Simulation summary

When dugganite-type Pb₃Mn₃(TeO₆)(PO₄)₂ is calculated with r2SCAN+U, the minimum phosphorus–oxygen bond distance d_min is 1.52 Å, the minimum tellurium–oxygen bond distance d_min is 1.93 Å, the minimum manganese–oxygen bond distance d_min is 2.02 Å and the minimum lead–oxygen bond distance d_min is 2.34 Å.
When CeSeCl (P2₁/c) is calculated with r2SCAN+rVV10, the minimum cerium–chlorine bond distance d_min is 2.92 Å and the minimum cerium–selenium bond distance d_min is 2.93 Å.
When Co5ZnAl2B2 (P4/mbm) is calculated with r²SCAN, the minimum cobalt–boron bond distance d_min is 1.98 Å, the minimum aluminum–boron bond distance d_min is 2.38 Å and the minimum cobalt–zinc bond distance d_min is 2.39 Å.
We ran r²SCAN on CaLaAg₄ (F4̄3m) and found that its nearest-neighbour Ag–Ag distance is 2.86 Å, its minimum calcium–silver bond distance d_min is 3.38 Å and its minimum lanthanum–silver bond distance d_min is 3.39 Å.